Q: What does HSE06 on r²SCAN geometries give for a Ga atom (bonded to 5 O; 4.00 Å from the defect) at interstitial H (charge -1; as a hydroxyl; nearest metals Ga at 2.4 Å, Ga at 2.4 Å, In at 2.6 Å, In at 2.7 Å and In at 2.9 Å) in amorphous InGaZnO4 cooled from the melt at 3 K/ps (remark: such values missed their lab check; a learned potential made the glass; metals trap two of the electrons, and in HSE06 such forms are almost never as stable as charge +1)?
A: The ⁷¹Ga quadrupolar coupling constant C_Q is -20.0 MHz.